First-principles data

r²SCAN+U run on ZnCrRhO4 [Imma], at 600 K finished: frequency below which heat is carried in 100 nm grains (50%) = 103 cm-1, frequency below which heat is carried in 100 nm grains (90%) = 253 cm-1